Calculated properties

Within r²SCAN + T-matrix and Boltzmann transport, H on C's site in 3C-SiC [F-43m] (charge +3, no free-carrier scattering) (remark: this method missed its lab check on dopants that give free carriers; the defect's scattering is probably a little low; rough, as an atom is too loosely held to be harmonic) is found to have a defect concentration for a 10% reduction in lattice thermal conductivity at 300 K of 2e+18 cm⁻³ and a defect concentration for a 50% reduction in lattice thermal conductivity at 300 K of 4e+19 cm⁻³.